First-principles data

[DD-PBE0 on r2SCAN geometries] one Na atom dissolved in the fluorosilicate dielectric (SiOF) with 7% F, charge +1, Fermi level at mid-gap, mean over cells' lowest sites (remark: not checked against measurements; the glass is a bond-switching model): insertion energy relative to an isolated Na atom = -3.56 eV
[PBEsol on r2SCAN geometries] Al2Cu in I4/mcm, Mn incorporated on the Al sublattice, rich limits set by the pure elements or spontaneous vacancies, ignoring other compounds (remark: not checked against measurements): dissolution energy of Mn from bulk Mn (Cu-rich) = 0.51 eV, dissolution energy of Mn from bulk Mn (Al-rich) = 0.77 eV
[HSE06 on r2SCAN geometries] added molybdenum atom in amorphous SiO2 with OH/Si = 1/6, charge +2, Fermi level at mid-gap, mean over cells' lowest sites (remark: not checked against measurements; the glass is a bond-switching model; the glass settled further in some cells): insertion energy relative to an isolated Mo atom = -1.69 eV
[r2SCAN+rVV10 on r2SCAN geometries] interstitial metal atom, Al, in a-SiN:H with hydrogen concentration of 20 at.%, charge 0, mean over cells' lowest sites (remark: not checked against measurements; the glass is a bond-switching model; an electronic state is unsure; charge or spin leaves the guest in some cells; the guest binds to a flaw of the glass in some cells): E_sol (ref. bulk Al) = 0.02 eV, insertion energy relative to an isolated Al atom = -3.71 eV
[PBEsol on r2SCAN geometries] added ruthenium atom in amorphous SiO2 with OH/Si = 1/6, charge -1, Fermi level at mid-gap, mean over cells' lowest sites (remark: not checked against measurements; the glass is a bond-switching model): E_sol (ref. bulk Ru) = 5.97 eV, insertion energy relative to an isolated Ru atom = -1.80 eV
[rev-vdW-DF2 on r2SCAN+rVV10 geometries] reduced-density amorphous SiO2, one N2 molecule, at one cell's lowest site, centred 3.29 Å from the nearest atom of the undisturbed glass, closest contact N to O 3.29 Å (remark: not checked against measurements; the glass is a bond-switching model): insertion energy (from the gas phase, negative when bound) = -0.25 eV
[RPBE on r2SCAN geometries] an extra Rh atom in amorphous Ni55W45, relaxed from the largest voids, mean over sites (remark: not checked against measurements; a learned potential made the glass): E_sol (ref. bulk Rh) = -0.22 eV
[PBEsol on r2SCAN geometries] TaN in P-6m2, Ru incorporated on the Ta sublattice, rich limits set by the pure elements or spontaneous vacancies, ignoring other compounds (remark: not checked against measurements): dissolution energy of Ru from bulk Ru (Ta-rich) = 3.83 eV, dissolution energy of Ru from bulk Ru (N-rich) = 1.16 eV
[PBEsol on r2SCAN geometries] interstitial Cu in borosilicate glass at 4 B : 15 Si, charge -1, Fermi level at mid-gap, mean over cells' lowest sites (remark: not checked against measurements; the glass is a bond-switching model): E_sol (ref. bulk Cu) = 4.70 eV, insertion energy relative to an isolated Cu atom = 0.62 eV
[r2SCAN+rVV10 on r2SCAN geometries] interstitial Zn in H-free amorphous SiOC at 9% C, charge +2, Fermi level at mid-gap, mean over cells' lowest sites (remark: not checked against measurements; the glass is a bond-switching model): E_sol (ref. bulk Zn) = 2.86 eV, insertion energy relative to an isolated Zn atom = 1.18 eV
[optB86b-vdW on r2SCAN geometries] Ti5Si3 in P63/mcm, Mo incorporated on the Ti sublattice, the lowest of the inequivalent sites, rich limits set by the pure elements or spontaneous vacancies, ignoring other compounds (remark: not checked against measurements): dissolution energy of Mo from bulk Mo (Ti-rich) = 0.21 eV, dissolution energy of Mo from bulk Mo (Si-rich) = -1.03 eV
[PBEsol on r2SCAN geometries] Au atom dissolved interstitially in amorphous Ta75Si25, relaxed from the largest voids, mean over sites (remark: not checked against measurements; a learned potential made the glass): E_sol (ref. bulk Au) = 1.31 eV
[rev-vdW-DF2 on r2SCAN+rVV10 geometries] organosilicate glass (SiCOH) with one methyl group to three Si (modelled as Si30C10O55H30), one Xe atom, at one cell's lowest site, centred 2.55 Å from the nearest atom of the undisturbed glass, closest contact Xe to H 3.04 Å (remark: not checked against measurements; the glass is a bond-switching model): insertion energy (from the gas phase, negative when bound) = -0.18 eV
[optB86b-vdW on r2SCAN geometries] MoSi2 in I4/mmm, Ge on Mo's site (remark: not checked against measurements; may not be converged with the cell's size): dissolution energy of Ge with elemental bulk Ge and Mo as reference states = 5.44 eV
[rev-vdW-DF2 on r2SCAN+rVV10 geometries] vitreous Si3N4, one Kr atom, at one cell's lowest site, centred 2.64 Å from the nearest atom of the undisturbed glass, closest contact Kr to N 2.82 Å (remark: not checked against measurements; a learned potential made the glass): insertion energy (from the gas phase, negative when bound) = 1.66 eV
[optB86b-vdW on r2SCAN geometries] Ti2N in P42/mnm, Ta interstitial defect (remark: not checked against measurements; it pushes an atom of Ti off its site): dissolution energy of Ta, referenced to bulk Ta = 5.22 eV
[r²SCAN] TiN in Fm-3m, Zn incorporated on the Ti sublattice, rich limits set by the pure elements or spontaneous vacancies, ignoring other compounds (remark: not checked against measurements): dissolution energy of Zn from bulk Zn (Ti-rich) = 3.06 eV, dissolution energy of Zn from bulk Zn (N-rich) = 0.85 eV
[r²SCAN] extra Ga atom in OSG (SiCOH) with a methyl group on every Si, charge 0, mean over cells' lowest sites (remark: not checked against measurements; the glass is a bond-switching model): E_sol (ref. bulk Ga) = 2.55 eV, insertion energy relative to an isolated Ga atom = -0.29 eV
[PBEsol on r2SCAN geometries] ZrN in Fm-3m, Zn incorporated on the N sublattice, rich limits set by the pure elements or spontaneous vacancies, ignoring other compounds (remark: not checked against measurements): dissolution energy of Zn from bulk Zn (Zr-rich) = 3.23 eV, dissolution energy of Zn from bulk Zn (N-rich) = 6.21 eV
[optB86b-vdW on r2SCAN geometries] V2AlC in P63/mmc, Ru on Al's site (remark: not checked against measurements): dissolution energy of Ru with elemental bulk Ru and Al as reference states = 0.66 eV
[HSE06 on r2SCAN geometries] an extra Cu atom in hydrogenated amorphous silicon carbonitride (SiCN:H) with 39% H, charge 0, mean over cells' lowest sites (remark: not checked against measurements; the glass is a bond-switching model): insertion energy relative to an isolated Cu atom = -1.12 eV
[r2SCAN+rVV10 on rescaled r2SCAN geometries] AlSc in Pm-3m, O bound to the Sc vacancy, O next to 2 Al and 3 Sc, including the vacancy's formation, O taken from H2O with release of H2, removed Sc referred to the pure element (remark: not checked against measurements; a site further from the vacancy may bind it more): solution energy E_sol excluding zero-point energy = -1.18 eV, ΔE_sol (with r2SCAN ZPE correction) = -1.41 eV
[HSE06 on r2SCAN geometries] potassium interstitial in hydrogenated SiCN glass, 39 at.% hydrogen, charge +1, Fermi level at mid-gap, mean over cells' lowest sites (remark: not checked against measurements; the glass is a bond-switching model; the glass settled further in some cells): insertion energy relative to an isolated K atom = -1.54 eV
[r²SCAN] ZrC in Fm-3m, Ru on C's site, rich limits set by the pure elements or spontaneous vacancies, ignoring other compounds (remark: not checked against measurements): dissolution energy of Ru from bulk Ru (Zr-rich) = 5.20 eV, dissolution energy of Ru from bulk Ru (C-rich) = 6.35 eV